Calculated properties

Within DD-PBE0 on HSE06 geometries, Al on a lattice site paired with a native C interstitial in C (space group Fd-3m, cubic) (charge 0, spin 1/2, about C1 symmetry, nucleus: C with 3 C at 1.33 to 1.44 Å, part of the defect and with the most spin) is found to have a carbon-13 contact hyperfine coupling of 80.6 MHz, a dipolar part of the ¹³C hyperfine interaction, (A∥ − A_iso)/2 of 79.6 MHz and a N↑ − N↓ in the atom's Voronoi cell of 0.656 electrons.

Be on the Si site in 4H-CSi (4H polytype, charge -1, spin 1/2, on the hexagonal site of Si, about Cs symmetry, nucleus: C with 3 Si at 1.85 to 1.86 Å, with the most spin) was studied in r2SCAN on HSE06 geometries (remark: in a test radical the isotropic part was over 25% off the all-electron value), where its carbon-13 contact hyperfine coupling equals 111 MHz and its dipolar part of the ¹³C hyperfine interaction, (A∥ − A_iso)/2 equals 52.2 MHz.